Simulation summary

formula & functional & remark & vibrational specific heat (harmonic, T = 100 K) [kJ/(kg K)] & vibrational specific heat (harmonic, T = 150 K) [kJ/(kg K)] & vibrational specific heat (harmonic, T = 200 K) [kJ/(kg K)] & vibrational specific heat (harmonic, T = 250 K) [kJ/(kg K)] & vibrational specific heat (harmonic, T = 300 K) [kJ/(kg K)] & vibrational specific heat (harmonic, T = 400 K) [kJ/(kg K)] \\
\hline
Si₀.₅₅Ca₀.₃₇Ti₀.₀₈O₁.₆₃ glass & r2SCAN+rVV10 & a learned potential made the glass & 0.286 & 0.438 & 0.557 & 0.651 & 0.726 & 0.834 \\